Simulation summary

Formula	Space group	Theory	Result
BaIr2F12	P-1, triclinic	r2SCAN+rVV10	electron effective mass for density of states calculations 31 mₑ; electron effective density of states (Nc) at 300 K 4.3e+21 per cm³; energy of the next same-spin conduction band above the lowest conduction band 0.02 eV; hole effective mass m_h* 26 mₑ; in-plane m_h* 17 mₑ; DOS effective mass m*_DOS (holes) 19 mₑ
BaAgAsTe3	P2_1/m, monoclinic	r2SCAN+rVV10	electron effective mass for density of states calculations 0.60 mₑ; electron effective density of states (Nc) at 300 K 1.2e+19 per cm³; E_CB2 − E_CB1 0.49 eV; hole effective mass m_h* 0.62 mₑ; DOS effective mass m*_DOS (holes) 0.90 mₑ; effective density of states at the valence band edge at 300 K 2.1e+19 per cm³
high-pressure spodumene (LiAlSi2O6)	-	DFT-r2SCAN	electron effective mass for density of states calculations 0.47 mₑ; electron effective density of states (Nc) at 300 K 8.1e+18 per cm³; E_CB2 − E_CB1 1.69 eV; hole effective mass m_h* 5.6 mₑ; DOS effective mass m*_DOS (holes) 5.1 mₑ; effective density of states at the valence band edge at 300 K 2.9e+20 per cm³
BaCaFe4O7	Cc, monoclinic	r2SCAN+U	electron effective mass for density of states calculations 17 mₑ; electron effective density of states (Nc) at 300 K 1.8e+21 per cm³; energy of the next same-spin conduction band above the lowest conduction band 0.00 eV; DOS effective mass m*_DOS (holes) 27 mₑ; effective density of states at the valence band edge at 300 K 3.6e+21 per cm³; energy offset ΔE to the next same-spin valence band 0.00 eV
C12H32N2O20P4Sn6	P-1, triclinic	r2SCAN+rVV10	electron effective mass for density of states calculations 4.4 mₑ; electron effective density of states (Nc) at 300 K 2.3e+20 per cm³; E_CB2 − E_CB1 0.20 eV; hole effective mass m_h* 8.2 mₑ; DOS effective mass m*_DOS (holes) 7.4 mₑ; effective density of states at the valence band edge at 300 K 5e+20 per cm³
TlCdGaF6	Imma, orthorhombic	DFT-r2SCAN	electron effective mass for density of states calculations 1.7 mₑ; electron effective density of states (Nc) at 300 K 5.3e+19 per cm³; E_CB2 − E_CB1 1.60 eV; hole effective mass m_h* 5.0 mₑ; DOS effective mass m*_DOS (holes) 8.3 mₑ; effective density of states at the valence band edge at 300 K 6.1e+20 per cm³
FrCuGaF6	Imma	DFT-r2SCAN	electron effective mass for density of states calculations 11 mₑ; electron effective density of states (Nc) at 300 K 8.7e+20 per cm³; energy of the next same-spin conduction band above the lowest conduction band 2.89 eV; hole effective mass m_h* 22 mₑ; DOS effective mass m*_DOS (holes) 12 mₑ; effective density of states at the valence band edge at 300 K 1e+21 per cm³
NaSr4F10	C2/m, monoclinic	DFT-r2SCAN	electron effective mass for density of states calculations 10 mₑ; electron effective density of states (Nc) at 300 K 8e+20 per cm³; hole effective mass m_h* 7.3 mₑ; DOS effective mass m*_DOS (holes) 7.2 mₑ; effective density of states at the valence band edge at 300 K 4.8e+20 per cm³; energy offset ΔE to the next same-spin valence band 0.00 eV